DFT results

When InGa5Sb3Bi3 (space group No. 25) is calculated with PET-MAD-S 1.6 (machine-learned potential), the average volume per atom is 32 Å³ per atom.
We ran DFT (r2SCAN) on MgZn2P2 (space group No. 164) and found that its calculated lowest direct band-gap energy E_dir is 1.722 eV.
We ran hybrid DFT (HSE06) on TaRh2 (space group No. 65) and found that its density of states within about 0.2 eV of the Fermi energy is 0.308 states/eV per atom.
We ran DFT (PBEsol) on a neutral H interstitial defect in Hf2RuRh (space group No. 225) (32-atom supercell, elemental reference states) and found that its formation energy E_f is 0.1 eV.
We ran GFN1-xTB (tight binding) on SiGe7 (space group No. 38) and found that its average volume per atom is 25 Å³ per atom.
We ran DFT (r2SCAN) on the (101) surface of Sc5IrPt4 (space group No. 123) (film 12.8 angstroms in thickness) and found that its calculated band-gap energy is 0.0 eV.
When Ba3La6CoCu2 (space group No. 162) is calculated with DFT (PBEsol), the crystallographic density D_x is 5.497 g cm⁻³, the average nearest-neighbor distance is 3.085 Å, the a-axis lattice constant is 7.248 Å, the lattice parameter c is 9.505 Å, the average distance between Co and its 6 nearest neighbours is 2.719 Å and the average distance between Cu and its 6 nearest neighbours is 2.900 Å.
We ran hybrid DFT (HSE06) on a Mo-on-Ga substitution in GaP (1 in every 16 substituted) and found that its calculated widest band gap in the vicinity of the Fermi level is 0.827 eV, its calculated energy gap between occupied and unoccupied states is 0.000 eV, its net magnetic moment of the simulation cell (spin only) is 1 μB and its largest atomic spin magnetic moment is 0.857 μB. Experimentally, undoped GaP (zincblende, F-43m) has a band gap of 2.25 eV (300 K).
We ran DFT (r2SCAN) on the (101) surface of La3Cu2 (space group No. 139) (film 10.7 angstroms in thickness) and found that its density of states within about 0.2 eV of the Fermi energy is 0.965 states/eV per atom.
We ran DFT-LDA on the (110) surface of CsCl-type CsH (space group Pm-3m) (13.1 Å film) (remark: doubtful: it includes the strain energy of another functional's geometry) and found that its E_surf is 0.3 J/m^2.
When the (001) surface of Nb2B3 (space group No. 63) (film 9.3 angstroms in thickness) is calculated with optPBE-vdW, the density of states within about 0.2 eV of the Fermi energy is 0.309 states/eV per atom.
When the (110) surface of ZrPbO4 (space group No. 88) (film 5.5 angstroms in thickness) is calculated with DFT (PBEsol), the E_surf is 1.3 J/m^2.
When the (100) surface of rutile VO2 (film 6.8 angstroms in thickness) is calculated with PBEsol+U, the magnetic moment per atom is 0.3 μ_B/atom.
When a (100) film of NbFe4B2 (about 8 Å thick (on the ordered crystal's own axes)) is calculated with DFT (r2SCAN), the magnetic moment per atom is 1.4 μ_B/atom.
We ran DFT (PBEsol) on a Mg-on-Nb substitution in A15 Nb3Sn (1 in every 24 substituted) and found that its density of states within about 0.4 eV of the Fermi energy is 0.980 states/eV per atom.
When the (010) surface of Ti2W2C3 (space group No. 12) (film 7.6 angstroms in thickness) is calculated with SCAN+rVV10, the calculated band-gap energy is 0.0 eV.
When a Pb-on-Cd substitution in cinnabar-phase CdTe (1 in every 12 substituted) is calculated with hybrid DFT (HSE06) (remark: doubtful: it includes the strain energy of another functional's geometry), the substitutional energy is 0.6 eV.
We ran MN12-SX on YCd2BiO6 (space group R3) (remark: doubtful) and found that its calculated widest band gap in the vicinity of the Fermi level is 2.700 eV.
When SnSi2 (space group No. 6) is calculated with hybrid DFT (HSE06), the calculated widest band gap in the vicinity of the Fermi level is 0.795 eV and the calculated energy gap between occupied and unoccupied states is 0.795 eV.
We ran r2SCAN+SOC on a neutral La antisite on the Pt site (site 1 of 3) in La2Pt4GeSi3 (space group No. 115) (cell size N_atoms = 30) and found that its density of states within about 0.4 eV of the Fermi energy is 0.425 states/eV per atom.
We ran hybrid DFT (HSE06) on a (100) slab of Na3CrO4 (~10 Å thick, indexed on the ordered crystal's axes, outermost O replaced by S) and found that its magnetic moment per atom is 0.1 μ_B/atom.
When the (100) surface of AgZnVO4 (space group No. 82) (film 5.1 angstroms in thickness) is calculated with DFT (r2SCAN), the valence band maximum below the vacuum level is 7.0 eV.
We ran hybrid DFT (HSE06) on the (10-10) surface of AuRhO2 (space group No. 194) (film 13.3 angstroms in thickness) and found that its average nearest-neighbor distance is 2.020 Å, its height difference between the highest and lowest nuclei in the film is 12.29 Å and its shortest interatomic contact is 1.964 Å.
We ran hybrid DFT (HSE06) on the (11-20) surface of PtCoGe (space group No. 156) (film 8.1 angstroms in thickness) and found that its calculated band-gap energy is 0.0 eV.